Task: estimate the DFT (r2SCAN) result for Fe2SrAsP in I4mm, #107.
Answer: states at the Fermi level 0.10 per eV per atom

Q: What does DFT (r2SCAN) give for Ir4ZnB3 in Pmmm?
A: The interband ε2 (0.5 eV) is 40, the interband ε2 (0.75 eV) is 20, the interband ε2 (1 eV) is 17, the interband ε2 (1.25 eV) is 16, the interband ε2 (1.5 eV) is 14 and the interband ε2 (2 eV) is 13.

Q: What does DFT (r2SCAN) give for Lu4AsS3 in I4/mmm, #139?
A: The calculated band gap is 0.0 eV.

Task: estimate the r2SCAN shifted to the HSE06 gap with spin–orbit coupling result for Cd2PbRb2Te4 in C2/m, #12.
Answer: refractive index at long wavelengths 2.73, electronic permittivity 7.47, refractive index at 589 nm 3.29, birefringence at long wavelengths 0.101, birefringence at 589 nm 0.208 and onset of direct absorption at 1 per μm 1.87 eV

Task: estimate the DFT (r2SCAN) result for BaPd in P63/mmc.
Answer: elastic constant (C11) 58.2 GPa, elastic constant (C12) 32.5 GPa, elastic constant (C13) 27.9 GPa, elastic constant (C33) 73.4 GPa and elastic constant (C44) 14.1 GPa

Task: estimate the DFT (r2SCAN) result for Zr3GeC2 in P6_3/mmc, #194.
Answer: permittivity at 633 nm (ε1) 0.87 and permittivity at 633 nm (ε2) 21

Q: What does DFT (r2SCAN) give for Ru4Ga3Sn in P4/mmm (remark: metallic, and in good metals electrons carry most of the heat)?
A: The bulk over shear modulus is 2.37, the longitudinal sound speed is 5.63 km/s, the transverse sound speed is 2.93 km/s, the mean sound speed is 3.27 km/s, the Debye temperature is 402 K and the minimum lattice thermal conductivity is 1.1 W/(m K).

Task: estimate the r2SCAN+rVV10 result for Nb3BrCl7 in Cm.
Answer: bulk modulus 31 GPa

Q: What does DFT (r2SCAN) give for PtNiFe6 in Cmmm, #65?
A: The reflectance (450 nm) is 52 %, the reflectance (550 nm) is 54 %, the reflectance (633 nm) is 60 % and the reflectance (650 nm) is 61 %.

Task: estimate the DFT (r2SCAN) result for Ir2Rh3 in P2_1/m, #11.
Answer: permittivity at 633 nm (ε1) -33 and permittivity at 633 nm (ε2) 38

Task: estimate the hybrid DFT (HSE06) result for C10H20N2O8 in Pc, #7.
Answer: calculated least direct gap 6.53 eV and calculated band gap with spin-orbit coupling 6.53 eV

Q: What does hybrid DFT (HSE06) give for YbLiSe2 in P6_3/mmc, #194?
A: The calculated band gap is 1.3 eV.

Task: estimate the r2SCAN+rVV10 result for AlY3Se6 in Cmc2_1, #36.
Answer: energy of formation -1.9 eV per atom

Task: estimate the r2SCAN+rVV10 result for RbBeBr3 in C2/m.
Answer: field gradient Vzz (Rb) 1.55 ×10²¹ V/m², field gradient's asymmetry (Rb) 0.50, quadrupole coupling size (Rb) 5.01 MHz, highest NQR line (Rb) 2.61 MHz, field gradient Vzz (Be) -0.20 ×10²¹ V/m² and field gradient's asymmetry (Be) 0.86

Task: estimate the r2SCAN+rVV10 result for FeTa4Se4 in Pbam.
Answer: magnetisation 0.044 T and spin polarisation at Fermi level 43 %

Q: What does DFT (r2SCAN) give for Y2VO8As in I-4m2, #119?
A: The gap slope with pressure is 9.4 meV/GPa, the calculated gap slope with log volume is -1.28 eV, the calculated least direct gap slope with log volume is -1.28 eV and the hydrostatic bulk modulus is 137 GPa.